DFT results

trigonal silicon dioxide [P3121, no. 152], under biaxial strain of +3.6% in the (0001) plane, other dimensions fixed | non-SCC DFTB (tight binding) (remark: doubtful) | strain energy 7.143 meV atom⁻¹ | mean biaxial stress (tension positive) 2.726 GPa